SrPd3Tl2 (P6/mmm) / DFT-r2SCAN / magnetic moment 0.00 μB/atom
PdTl2 (I4/mcm) / the RPA on the bulk modulus (on r²SCAN's orbitals) / bulk modulus by the RPA 75 GPa
SnCd2Se4 (I-4) / a thermal average over PBEsol's bands (fitted to HSE06's, with spin-orbit coupling) / holes' conductivity mass on HSE06's bands 0.713 mₑ
pyrite-type GeN2 / DFT-r2SCAN / volume 8.5 Å³/atom
Zn2CaP2 (P-3m1) / DFT-HSE06 / calculated band gap 1.51 eV
In4Mg4Nd3 (Immm) / r²SCAN with the coupling to phonons / Sommerfeld coefficient γ in r2SCAN, with any correction for spin-orbit coupling 9.05 mJ/(mol K²)
VCa2Cl6 (C2/m), scheme: MBD-FI, parts: layers / HSE06+MBD-FI (on r²SCAN+U+rVV10's structures) / exfoliation energy in HSE06+MBD-FI 8.7 meV/Å²
SnSc4S2 (Pnma), without spin polarization / DFT-r2SCAN / volume 20.2 Å³/atom
Sc2Pt3Si2 (Pbam) / r²SCAN, for the best-conducting or the mean polarisation (remark: above a zero of ε1 at 0.44 eV that is too damped to count) / energy of the lowest plasmon for the best-conducting or the mean polarisation 19.29 eV
TaMo4 (I4/mmm), (118) surface / DFT-r2SCAN / surface energy 3.29 J/m2
Cu2Sc2O5 (Pna21) / HSE06, on the structure from r²SCAN+U, of the electrons alone, at long wavelengths / refractive index 2.087 / birefringence 0.087
delafossite ScAgO2 / DFT-r2SCAN / lattice thermal conductivity in its best direction at 300 K by the Boltzmann equation in r2SCAN 29.36 W/(m K)